Q: What does r²SCAN give for orthorhombic NiNb4 (No. 69)?
A: The density of states within about 0.2 eV of the Fermi level is 1.001 states/eV per atom.

Task: estimate the r²SCAN result for a film, in (010) orientation, of Ir5Mn (thickness t ≈ 11 Å).
Answer: density of states within about 0.2 eV of the Fermi level 1.089 states/eV per atom, spin polarisation near the Fermi level 21.51 % and largest spin moment on one atom 3.364 μB

Q: What does rev-vdW-DF2 give for a 2D sheet of orthorhombic VWS4 (No. 51) (layer number N = 1)?
A: The density of states within about 0.2 eV of the Fermi level is 0.531 states/eV per atom.

Q: What does GGA-PBEsol give for cubic InCuAgHf(1 1 0) (No. 216) (9.2 Å slab) (remark: doubtful)?
A: The density of states within about 0.2 eV of the Fermi level is 0.513 states/eV per atom.